Computed values

BaAlSb₂O₈ (P3̄m1, No. 164) / SCAN+rVV10 / enthalpy of formation -1.89 eV atom⁻¹
KGeO₆I (P312, No. 149) / DFT (PBEsol) / enthalpy of formation -1.18 eV atom⁻¹
CaAgZn₂ (R3̄m, No. 166) / HISS+SOC / calculated band-gap energy 0.00 eV
TiNbIn₂ (P4/mmm, No. 123) / r2SCAN+D3(BJ) / enthalpy of formation -0.19 eV atom⁻¹
AgCu₅ (P4/mmm, No. 123), under uniaxial strain of +1.5% in the [110] direction, other dimensions fixed / HSE06 hybrid DFT / minimum optical phonon frequency ω_min at the Γ point (imaginary modes negative) 69.24 cm^-1
As₄Se₃ (R3̄m, No. 166) / r2SCAN+D3(BJ) / minimum optical phonon frequency ω_min at the Γ point (imaginary modes negative) 13.87 cm^-1
CaInO₆I (P312, No. 149) / DFT (PBEsol) / bulk modulus 94 GPa
InGaAlBN₄ (I4̄, No. 82) / HSE06 hybrid DFT / calculated band-gap energy 3.17 eV
RuB (P-6m2) / optB88-vdW / volume per atom 10.3 Å³ per atom
1T-VSe₂, -1% [0001] uniaxial strain / rVV10 / average DOS within approximately ±0.2 eV of the Fermi level 0.547 states/eV per atom / average Fermi velocity 2.722 10⁵ m/s / spin polarization ratio near the Fermi energy 10.39 % / maximum spin magnetic moment on a single atom 0.850 Bohr magnetons / E(ε) − E(0) 0.221 meV/atom / uniaxial tensile stress (negative in compression) -0.404 GPa
KIrS₂ (P3̄m1, No. 164) / AM05 / volume per atom 20.1 Å³ per atom
SrSc₂O₄ (Cmcm, No. 63) / DFT (PBEsol) / average electronic part of the relative permittivity 4.613 / static refractive index n(0) averaged over directions 2.148